DFT results

According to r2SCAN+rVV10, a CsTbMgTe3(010) slab (Cmcm) (against: Si) (remark: 4f levels left out) has an ionization potential (semilocal DFT) of 3.22 eV and an EA (semi-local DFT) of 1.25 eV. At the r2SCAN+rVV10 level, a TaNbS6(001) slab (P-1) (against: TiO2) shows an ionization potential (semilocal DFT) of 4.94 eV and an EA (semi-local DFT) of 4.55 eV. According to r2SCAN+rVV10, the (100) surface of Rb2TeO3 (P21/c) (against: Si) has an ionization potential (semilocal DFT) of 4.50 eV and an EA (semi-local DFT) of 0.28 eV. At the r2SCAN meta-GGA level, the (1-10) surface of Lu4Sc4GaAl7O24 (P-1) (against: InP) shows an ionization potential (semilocal DFT) of 7.43 eV and an EA (semi-local DFT) of 2.04 eV. According to r2SCAN+rVV10, a LaY2O3(OH)Se(0001) slab (R-3m) has an ionization potential (semilocal DFT) of 2.48 eV and an EA (semi-local DFT) of -0.10 eV. According to r2SCAN+rVV10, the (001) surface of Zn3WO6 (P-421m) has an ionization potential (semilocal DFT) of 9.88 eV and an EA (semi-local DFT) of 7.57 eV. At the r2SCAN+rVV10 level, a Zn4S3Cl2(001) slab (I-4m2) (against: ZnS) shows an ionization potential (semilocal DFT) of 7.15 eV and an EA (semi-local DFT) of 4.05 eV. According to r2SCAN+rVV10, the (120) surface of Rb5Na2Ag8V5O20 (I-4) (atoms: as cut) has an ionization potential (semilocal DFT) of 5.88 eV and an EA (semi-local DFT) of 3.98 eV. At the r2SCAN+rVV10 level, a Cr2HfO8(011) slab (P-1) (remark: about 0.4 eV more on a face of like energy; the crystal distorts in a learned potential) shows an ionization potential (semilocal DFT) of 8.40 eV and an EA (semi-local DFT) of 6.16 eV. According to r2SCAN+rVV10, the (10-1) surface of Cs2BeI4 (P21/m) (remark: edges about 0.8 eV deeper on a face of like energy) has an ionization potential (semilocal DFT) of 5.34 eV and an EA (semi-local DFT) of 0.81 eV. According to r2SCAN+rVV10, the (010) surface of Mg3CdSe4 (Pmn21) (against: water) (remark: about 0.4 eV less on a face of like energy) has an ionization potential (semilocal DFT) of 6.57 eV and an EA (semi-local DFT) of 3.73 eV. At the r2SCAN+rVV10 level, a Ba2AsF(0001) slab (R-3m) shows an ionization potential (semilocal DFT) of 2.49 eV and an EA (semi-local DFT) of 1.27 eV.